Compound  Case  Method  Remark  Result
gaseous LaBr3⁺  doublet, cation of: lanthanum tribromide  ωB97X-D3(BJ)  -  vibrational wavenumber in the harmonic approximation (mode 1 out of 6, lowest first) 33 cm^-1; vibrational wavenumber in the harmonic approximation (mode 2 out of 6, lowest first) 41 cm^-1; vibrational wavenumber in the harmonic approximation (mode 3 out of 6, lowest first) 145 cm^-1; vibrational wavenumber in the harmonic approximation (mode 4 out of 6, lowest first) 172 cm^-1; vibrational wavenumber in the harmonic approximation (mode 5 out of 6, lowest first) 244 cm^-1; vibrational wavenumber in the harmonic approximation (mode 6 out of 6, lowest first) 283 cm^-1
substitutional N on the O site in amorphous Ga-Zn-O (Ga:Zn = 5:1)  at an O site originally bonded to Ga at 1.79 Å, Ga at 1.88 Å, Ga at 1.91 Å  HSE06  a learned potential made the glass; not checked against measurements, and a related check on crystals missed; the RPA puts such levels lower in energy; one site in one model  (-/+) level's depth below the conduction band minimum 1.85 eV